MS2 gives AgBiP2Se6 (R-3) a ΔHf of -0.2 eV/atom. GGA-PBEsol gives cubic CsPbCl3 (Pm-3m) a ΔHf of -1.6 eV/atom.